First-principles data

formula  symmetry  functional  result
YTa2Si2  I4/mmm  r²SCAN  interband imaginary permittivity ε″ at 3 eV 16; interband imaginary permittivity ε″ at 5 eV 9.6
cubic ZrRuRhIn  F4̄3m, cubic  r²SCAN  interband imaginary permittivity ε″ at 0.5 eV 40; interband imaginary permittivity ε″ at 0.75 eV 35; interband imaginary permittivity ε″ at 1 eV 32; interband imaginary permittivity ε″ at 1.25 eV 31; interband imaginary permittivity ε″ at 1.5 eV 30; interband imaginary permittivity ε″ at 2 eV 18
monoclinic Y₄SbTeSe₂  P2/m, monoclinic  r2SCAN+rVV10  interband imaginary permittivity ε″ at 0.5 eV 46; interband imaginary permittivity ε″ at 0.75 eV 14; interband imaginary permittivity ε″ at 1 eV 24; interband imaginary permittivity ε″ at 1.25 eV 11; interband imaginary permittivity ε″ at 1.5 eV 6.3; interband imaginary permittivity ε″ at 2 eV 4.6
orthorhombic Sr₃Rh₂Ge₇  Cmmm, orthorhombic  r²SCAN  interband imaginary permittivity ε″ at 3 eV 11; interband imaginary permittivity ε″ at 5 eV 6.6
Ca2Cu3Al5  Ibam  r²SCAN  interband imaginary permittivity ε″ at 0.5 eV 94; interband imaginary permittivity ε″ at 0.75 eV 42; interband imaginary permittivity ε″ at 1 eV 23; interband imaginary permittivity ε″ at 1.25 eV 17; interband imaginary permittivity ε″ at 1.5 eV 16; interband imaginary permittivity ε″ at 2 eV 11
tetragonal CaAg₈In₄  I4/mmm, tetragonal  r²SCAN  interband imaginary permittivity ε″ at 0.5 eV 113; interband imaginary permittivity ε″ at 0.75 eV 48; interband imaginary permittivity ε″ at 1 eV 43; interband imaginary permittivity ε″ at 1.25 eV 32; interband imaginary permittivity ε″ at 1.5 eV 25; interband imaginary permittivity ε″ at 2 eV 13
rhombohedral HfZrN₂  R3̄m, rhombohedral  r²SCAN  interband imaginary permittivity ε″ at 0.5 eV 66; interband imaginary permittivity ε″ at 0.75 eV 37; interband imaginary permittivity ε″ at 1 eV 12; interband imaginary permittivity ε″ at 1.25 eV 5.9; interband imaginary permittivity ε″ at 1.5 eV 3.3; interband imaginary permittivity ε″ at 2 eV 1.4
tetragonal Pd₁₂InGa₃  P4/mmm, tetragonal  r²SCAN  interband imaginary permittivity ε″ at 3 eV 12; interband imaginary permittivity ε″ at 5 eV 5.6
cubic Ba₂NiCuZn₆  Fm3̄m, cubic  r²SCAN  interband imaginary permittivity ε″ at 3 eV 11; interband imaginary permittivity ε″ at 5 eV 5.7
rhombohedral La₈RhIr₃Au₃  R3̄m, rhombohedral  r²SCAN  interband imaginary permittivity ε″ at 3 eV 14; interband imaginary permittivity ε″ at 5 eV 7.2
RhIr3  Pm-3m  r²SCAN  interband imaginary permittivity ε″ at 0.5 eV 90; interband imaginary permittivity ε″ at 0.75 eV 64; interband imaginary permittivity ε″ at 1 eV 48; interband imaginary permittivity ε″ at 1.25 eV 42; interband imaginary permittivity ε″ at 1.5 eV 39; interband imaginary permittivity ε″ at 2 eV 37
CrAl5  R-3c  r²SCAN  interband imaginary permittivity ε″ at 3 eV 31; interband imaginary permittivity ε″ at 5 eV 8.3
tetragonal MgAg₄Au₅  P4/mmm, tetragonal  r²SCAN  interband imaginary permittivity ε″ at 0.5 eV 72; interband imaginary permittivity ε″ at 0.75 eV 30; interband imaginary permittivity ε″ at 1 eV 20; interband imaginary permittivity ε″ at 1.25 eV 15; interband imaginary permittivity ε″ at 1.5 eV 9.2; interband imaginary permittivity ε″ at 2 eV 5.2
orthorhombic Mg₃Rh₂Cu₃  Pmmm, orthorhombic  r²SCAN  interband imaginary permittivity ε″ at 3 eV 11; interband imaginary permittivity ε″ at 5 eV 5.5
tetragonal BaNb₂As₂  I4/mmm, tetragonal  r²SCAN  interband imaginary permittivity ε″ at 3 eV 12; interband imaginary permittivity ε″ at 5 eV 8.8
tetragonal Ca₂Au₄ZnGa₃  P4̄m2, tetragonal  r²SCAN  interband imaginary permittivity ε″ at 3 eV 4.9; interband imaginary permittivity ε″ at 5 eV 6.0
monoclinic Ca₃Cu₃Ga₈  C2/m, monoclinic  r²SCAN  interband imaginary permittivity ε″ at 0.5 eV 70; interband imaginary permittivity ε″ at 0.75 eV 60; interband imaginary permittivity ε″ at 1 eV 48; interband imaginary permittivity ε″ at 1.25 eV 43; interband imaginary permittivity ε″ at 1.5 eV 39; interband imaginary permittivity ε″ at 2 eV 22
tetragonal Sc₄Co₃Cu  P4/mmm, tetragonal  r²SCAN  interband imaginary permittivity ε″ at 0.5 eV 30; interband imaginary permittivity ε″ at 0.75 eV 18; interband imaginary permittivity ε″ at 1 eV 18; interband imaginary permittivity ε″ at 1.25 eV 18; interband imaginary permittivity ε″ at 1.5 eV 14; interband imaginary permittivity ε″ at 2 eV 14
CaAuSb  P63mc  r²SCAN  interband imaginary permittivity ε″ at 3 eV 16; interband imaginary permittivity ε″ at 5 eV 5.7
tetragonal CaPdAl₅  P4/mmm, tetragonal  r²SCAN  interband imaginary permittivity ε″ at 0.5 eV 28; interband imaginary permittivity ε″ at 0.75 eV 26; interband imaginary permittivity ε″ at 1 eV 19; interband imaginary permittivity ε″ at 1.25 eV 25; interband imaginary permittivity ε″ at 1.5 eV 29; interband imaginary permittivity ε″ at 2 eV 32
tetragonal NbNi₉Si₂  P4/mmm, tetragonal  r²SCAN  interband imaginary permittivity ε″ at 3 eV 17; interband imaginary permittivity ε″ at 5 eV 8.7
YAsS  P4/nmm  r²SCAN  interband imaginary permittivity ε″ at 0.5 eV 1.2; interband imaginary permittivity ε″ at 0.75 eV 0.42; interband imaginary permittivity ε″ at 1 eV 2.9; interband imaginary permittivity ε″ at 1.25 eV 16; interband imaginary permittivity ε″ at 1.5 eV 8.1; interband imaginary permittivity ε″ at 2 eV 3.7
tetragonal MgMoSn₄  I4/mcm, tetragonal  r²SCAN  interband imaginary permittivity ε″ at 3 eV 22; interband imaginary permittivity ε″ at 5 eV 11
orthorhombic Sc₆Pd₅  Cmmm, orthorhombic  r²SCAN  interband imaginary permittivity ε″ at 3 eV 5.6; interband imaginary permittivity ε″ at 5 eV 13